First-principles data

Calculations on the reaction N-H* + SiMe3(NHSiMe3) → N-SiMe3* + SiMe3(NH2) (first ligand exchange) on β-Si3N4(0001) surface with 6.0 NH2/nm² and 6.0 NH/nm² (surface cell area 1.50 nm²) with ωB97M-V//r2SCAN+rVV10 (remark: not checked against measurements) yield an energy of adsorption before reaction, with negative values for bound states of -0.68 eV, an energy of reaction between isolated reactants and isolated products of -0.20 eV, an energy of the adsorbed products relative to the separated reactants, before desorption of -0.72 eV and a desorption energy E_des (gaseous product) of 0.52 eV.
With HSE06-D3(BJ)//r2SCAN+rVV10, we obtain for the reaction PH3(g) → PH2* + H* (dissociative adsorption) at two neighbouring atoms of a step's edge (bare Si and bare Si) on otherwise hydrogen-covered (000-1) face of 4H-SiC with bilayer steps (surface cell area 2.62 nm²) (remark: not checked against measurements; a structure isn't fully relaxed; its electronic state is in doubt) an energy of adsorption before reaction, with negative values for bound states of -0.86 eV and an overall reaction energy, from the separated reactants to the product of -3.40 eV.
With HSE06-D3(BJ)//r2SCAN+rVV10 with a CCSD(T) cluster correction, we obtain for the reaction H(g) + Cl* → HCl(g) (abstraction by a radical) at a surface Si atom on Si(001)-(2×1)-Cl surface with the in-plane lattice strained +3.0% from its unstrained value (surface cell area 2.51 nm²) (remark: not checked against measurements) an energy of adsorption before reaction, with negative values for bound states of -0.01 eV, an energy of reaction between isolated reactants and isolated products of -0.38 eV, an energy of the adsorbed products relative to the separated reactants, before desorption of -0.59 eV and a desorption energy E_des (gaseous product) of 0.20 eV.
Calculations on the reaction O-AlMe(OiPr)* + O → O-Al(OiPr)(CH2)* + OH (hydrogen abstraction by a radical; following O-H* + AlMe2(OiPr) → O-AlMe(OiPr)* + CH4; the grafted Al is bonded to one O and one OH of the surface) on α-cristobalite SiO2(101) surface with a single-silanol density of 4.9 nm⁻² (surface cell area 1.63 nm²) with r2SCAN+rVV10 (remark: not checked against measurements) yield an energy of adsorption before reaction, with negative values for bound states of -0.13 eV, an energy of reaction between isolated reactants and isolated products of -0.25 eV, an energy of the adsorbed products relative to the separated reactants, before desorption of -0.49 eV and a desorption energy E_des (gaseous product) of 0.23 eV.